## α-cristobalite SiO2(101) with 4.9 single silanols per nm², gain peak (mostly the O-H stretch of weakly hydrogen-bonded OH bonded to Si; the higher in wavenumber of 2 such) in the infrared difference spectrum (after less before, reacting groups only, field normal to the surface, 20 cm-1 line width) of the step Zn-O-H* + HfCl4 → Zn-O-HfCl3* + HCl (earlier: ZnMe2 binds at O-H and loses Me as CH4, then H2O replaces the grafted group's Me with OH, releasing CH4), 1.6 nm² cell
r²SCAN+rVV10 results
remark: not checked against measurements; the product may have lower forms
increase in IIR per cell, reported as one line of the same peak amplitude: 1.5 km/mol